Simulation summary

Within RPBE//rev-vdW-DF2, the surface reaction CH₂OH_ads → HCHO_ads + H_ads on single-crystal Cu(111) is found to have an activation barrier relative to the adsorbed reactant of 0.98 eV.
The reaction [C5H13O2Si]* + Ru(PhEt)(Et-chd) → [C5H13O2Si]Ru(PhEt)* + Et-chd (Ru(PhEt)(Et-chd) = (1-ethyl-1,4-cyclohexadiene)(ethylbenzene)ruthenium) at a full inhibitor layer of trimethoxy(propyl)silane (bound by Si(nPr)(OMe)3 + H* → SiC5H13O2* + CH4O; 2.8 per nm²) on amorphous SiO2 with 4.1 OH per nm² (1.45 nm² cell) was studied in rev-vdW-DF2//r2SCAN+rVV10 (remark: not checked against measurements; one patch of a glass that a learned potential made; the slab has a lower form), where its ΔE, separated reactants → separated products equals 2.57 eV.
Within LAK ΔSCF on r2SCAN geometries, a Ga atom (neighbours O at 1.82, 1.90, 1.97 and 1.98 Å; H at 1.74 Å; nearest metal Ga at 2.79 Å; 1.74 Å from the defect) at interstitial H (charge -1; as H on metal; nearest metals Ga at 1.7 Å, In at 2.0 Å, Ga at 3.1 Å, Ga at 3.2 Å and Ga at 3.2 Å) in amorphous indium gallium oxide with an atomic In:Ga ratio of 1:5 (remark: not checked against measurements; a learned potential made the glass; usually not the lowest form at this charge; includes a lasting rearrangement of the glass; without the cell's charged background, about 0.2 eV higher per unit of positive charge) is found to have a ΔEB(Ga 2p) with respect to the pristine-film Ga average of -0.54 eV.
the (111) surface of non-polar orthorhombic (Pbcn) HfO2 (with water at a chemical potential of -1.5 eV from a free molecule's energy at 0 K, lowest termination found) was studied in r2SCAN+rVV10 (remark: this method missed its lab check), where its surface energy equals 1.36 J/m².